First-principles data

An O atom (bonded to 1 In, 1 Ga and 2 Zn; to 1 In, 1 Ga and 1 Zn without the defect; 2.70 Å from the defect) at an O vacancy holding two H (charge 0; as two H on metals; the missing O was bonded to 3 In and 1 Zn; nearest metals In at 2.0 Å, In at 2.2 Å, In at 2.3 Å, Zn at 3.1 Å and Ga at 3.6 Å) in a-InGaZnO (In:Ga:Zn = 2:1:1) was studied in r2SCAN (remark: such values missed their lab check; a learned potential made the glass; the sign means little, as η is near 1), where its nuclear quadrupole coupling constant C_Q of ¹⁷O equals 2.69 MHz and its asymmetry η_Q of the quadrupole coupling tensor equals 0.97.
Within r2SCAN, an O atom (bonded to 2 Ga and 1 Zn at 1.84 to 2.00 Å) in amorphous Ga-Zn oxide (Ga:Zn = 1:1) (defect-free, quenched sample 1) (remark: such values missed their lab check; a learned potential made the glass) is found to have a nuclear quadrupole coupling constant C_Q of ¹⁷O of 5.74 MHz and an asymmetry η_Q of the quadrupole coupling tensor of 0.12.
An O atom (bonded to 3 In and 1 Zn; 3.67 Å from the defect) at interstitial H (charge +1; as a hydroxyl; nearest metals Zn at 2.5 Å, Zn at 2.6 Å, Zn at 2.6 Å, Zn at 2.7 Å and Zn at 2.7 Å) in amorphous In-Zn-O with In:Zn = 1:1 was studied in r2SCAN (remark: such values missed their lab check; a learned potential made the glass; the structure isn't a minimum in HSE06; includes a lasting rearrangement of the glass), where its nuclear quadrupole coupling constant C_Q of ¹⁷O equals 3.24 MHz and its asymmetry η_Q of the quadrupole coupling tensor equals 0.67.
Within HSE06 on r2SCAN geometries, an O atom (bonded to 2 In and 2 Zn at 1.95 to 2.30 Å) in amorphous In-Zn-O with In:Zn = 1:5 (quenched structure 1, no defects) (remark: such values missed their lab check; a learned potential made the glass) is found to have a nuclear quadrupole coupling constant C_Q of ¹⁷O of 2.62 MHz.
An O atom (bonded to 1 In, 1 Ga and 2 Zn; 2.62 Å from the defect) at an O vacancy (charge 0; the missing O was bonded to 2 Ga and 1 Zn; nearest metals Ga at 1.4 Å, Zn at 1.4 Å, Ga at 2.1 Å, Zn at 3.5 Å and Zn at 3.6 Å) in amorphous InGaZnO4 (cooled at 3 K/ps) was studied in r2SCAN (remark: such values missed their lab check; a learned potential made the glass), where its nuclear quadrupole coupling constant C_Q of ¹⁷O equals -3.41 MHz and its asymmetry η_Q of the quadrupole coupling tensor equals 0.60.
An O atom (bonded to 2 In and 1 Ga; 2.95 Å from the defect) at interstitial H (charge -1; as H on metal; nearest metals Ga at 1.7 Å, Zn at 1.7 Å, In at 3.0 Å, Ga at 3.0 Å and In at 3.2 Å) in a-InGaZnO (In:Ga:Zn = 2:2:1) was studied in LAK on r2SCAN geometries (remark: such values missed their lab check; a learned potential made the glass; usually not the lowest form at this charge; includes a lasting rearrangement of the glass), where its nuclear quadrupole coupling constant C_Q of ¹⁷O equals 4.87 MHz.
Within HSE06 on r2SCAN geometries, an O atom (bonded to 4 In; 3.23 Å from the defect) at interstitial H (charge +1; as a hydroxyl; nearest metals Ga at 2.4 Å, In at 2.5 Å, Ga at 2.5 Å, In at 2.6 Å and In at 3.3 Å) in amorphous In-Ga-O with In:Ga = 3:1 (remark: such values missed their lab check; a learned potential made the glass) is found to have a nuclear quadrupole coupling constant C_Q of ¹⁷O of 3.21 MHz.
An O atom (bonded to 3 In and 1 Zn; 2.74 Å from the defect) at an O vacancy (charge 0; the missing O was bonded to 3 In; nearest metals In at 1.3 Å, In at 1.9 Å, In at 2.6 Å, In at 3.6 Å and Zn at 3.8 Å) in a-InGaZnO (In:Ga:Zn = 3:1:2) was studied in LAK on r2SCAN geometries (remark: such values missed their lab check; a learned potential made the glass), where its nuclear quadrupole coupling constant C_Q of ¹⁷O equals -1.19 MHz.
An O atom (bonded to 1 In, 2 Ga and 1 Zn; 3.68 Å from the defect) at interstitial H (charge +1; as a hydroxyl; nearest metals Ga at 2.3 Å, Zn at 2.7 Å, In at 2.7 Å, Ga at 2.9 Å and In at 2.9 Å) in a-InGaZnO (In:Ga:Zn = 1:3:2) was studied in r2SCAN (remark: such values missed their lab check; a learned potential made the glass), where its nuclear quadrupole coupling constant C_Q of ¹⁷O equals -3.26 MHz and its asymmetry η_Q of the quadrupole coupling tensor equals 0.77.
An O atom (bonded to 3 Ga; 2.12 Å from the defect) at an O vacancy (charge +2; the missing O was bonded to 2 Ga and 1 Zn; nearest metals Ga at 2.0 Å, Zn at 2.4 Å, Ga at 2.9 Å, Ga at 3.0 Å and Ga at 3.1 Å) in amorphous Ga-Zn oxide (Ga:Zn = 5:1) was studied in HSE06 on r2SCAN geometries (remark: such values missed their lab check; a learned potential made the glass; includes a lasting rearrangement of the glass), where its nuclear quadrupole coupling constant C_Q of ¹⁷O equals 5.07 MHz.
An O atom (bonded to 4 In; 2.75 Å from the defect) at interstitial H (charge -1; as a hydroxyl; nearest metals Ga at 2.5 Å, In at 2.6 Å, In at 2.8 Å, In at 2.9 Å and In at 3.0 Å) in amorphous In-Ga-O with In:Ga = 1:1 was studied in HSE06 on r2SCAN geometries (remark: such values missed their lab check; a learned potential made the glass; metals trap two of the electrons, and in HSE06 such forms are almost never as stable as charge +1; includes a lasting rearrangement of the glass), where its nuclear quadrupole coupling constant C_Q of ¹⁷O equals -1.80 MHz.
An O atom (bonded to 3 Ga; 3.54 Å from the defect) (the lower in coupling of 2 such) at interstitial H (charge +1; as a hydroxyl; nearest metals Ga at 2.4 Å, Ga at 2.5 Å, Ga at 2.8 Å, Ga at 3.3 Å and Ga at 3.3 Å) in Ga2O3 (amorphous) was studied in r2SCAN (remark: such values missed their lab check; a learned potential made the glass; includes a lasting rearrangement of the glass), where its nuclear quadrupole coupling constant C_Q of ¹⁷O equals 3.61 MHz and its asymmetry η_Q of the quadrupole coupling tensor equals 0.87.
An O atom (bonded to 3 Ga and 1 Zn at 1.85 to 2.28 Å) in amorphous Ga-Zn-O with Ga:Zn = 2:1 (quenched structure 1, no defects) was studied in r2SCAN with semicore states (remark: such values missed their lab check; a learned potential made the glass), where its nuclear quadrupole coupling constant C_Q of ¹⁷O equals -3.60 MHz.
Within r2SCAN, an O atom (bonded to 1 In and 2 Zn; 3.11 Å from the defect) at interstitial H (charge -1; as H on metal; nearest metals In at 1.9 Å, In at 1.9 Å, Zn at 3.5 Å, Zn at 3.5 Å and In at 3.6 Å) in amorphous In-Ga-Zn oxide (In:Ga:Zn = 4:2:3) (remark: such values missed their lab check; a learned potential made the glass; usually not the lowest form at this charge; includes a lasting rearrangement of the glass) is found to have a nuclear quadrupole coupling constant C_Q of ¹⁷O of 5.74 MHz and an asymmetry η_Q of the quadrupole coupling tensor of 0.59.
Within LAK on r2SCAN geometries, an O atom (bonded to 1 Ga and 3 Zn at 1.87 to 2.16 Å) in a-InGaZnO (In:Ga:Zn = 1:1:4) (quenched structure 3, no defects) (remark: such values missed their lab check; a learned potential made the glass; the sign means little, as η is near 1) is found to have a nuclear quadrupole coupling constant C_Q of ¹⁷O of -2.37 MHz.
Within r2SCAN, an O atom (bonded to 3 In; 2.76 Å from the defect) at interstitial H (charge -1; as a hydroxyl; nearest metals In at 2.4 Å, In at 2.5 Å, In at 2.6 Å, In at 2.7 Å and In at 2.9 Å) in a-InGaZnO (In:Ga:Zn = 10:1:1) (remark: such values missed their lab check; a learned potential made the glass; the structure isn't a minimum in HSE06; it may ionize in a larger cell; metals trap two of the electrons, and in HSE06 such forms are almost never as stable as charge +1; includes a lasting rearrangement of the glass) is found to have a nuclear quadrupole coupling constant C_Q of ¹⁷O of 5.72 MHz and an asymmetry η_Q of the quadrupole coupling tensor of 0.41.